First-principles data

Task: estimate the r2SCAN result for the (10-10) surface of Zr2AlN (P63/mmc).
Answer: surface formation energy 1.61 J m-2